Computed values

hybrid DFT (HSE06) run on one added water molecule (whole or as two hydroxyls) in amorphous InGaZnO4 of low density (5.53 g/cm³), at a site beside a void where it rests at charge 0 as two hydroxyls, with O bonded to Zn at 1.92 Å, In at 2.13 Å, and O bonded to Zn at 1.89 Å, Zn at 1.93 Å (remark: a learned potential made the glass; not checked against measurements, and a related check on crystals missed; one site in one model) finished: reaction energy for dissociation of the molecule into two hydroxyls = -0.29 eV